Computed values

| crystal | symmetry | case | method | remark | result |
|---|---|---|---|---|---|
| Al3N4Y | No. 8 | cobalt substitutional on aluminum, an ordered alloy, on the 2a site with 4 N neighbours at a mean 1.96 Å | r2SCAN | - | r_min(Co–N), charge state q = +2 1.87 Å; displacement of Co from the lattice site in charge state +2 0.10 Å; r_min(Co–N), charge state q = +1 1.91 Å; displacement of Co from the lattice site in charge state +1 0.04 Å; r_min(Co–N), charge state q = 0 1.95 Å; displacement of Co from the lattice site in charge state 0 0.04 Å |
| InAl7N8 | Cm | Co on In's site, an ordered alloy | r2SCAN | this charge state isn't settled | r_min(Co–N), charge state q = +1 1.90 Å; displacement of Co from the lattice site in charge state +1 0.02 Å |
| ordered Sc0.125Al0.875N | No. 8 | cobalt substitutional on aluminum, an ordered alloy, on the 2a site with 4 N neighbours at a mean 1.91 Å | HSE06 | - | r_min(Co–N), charge state q = -2 2.01 Å; displacement of Co from the lattice site in charge state -2 0.21 Å |
| h-boron nitride | - | cobalt substitutional on boron | r2SCAN+rVV10 | this charge state isn't settled | r_min(Co–N), charge state q = 0 1.78 Å; displacement of Co from the lattice site in charge state 0 1.09 Å |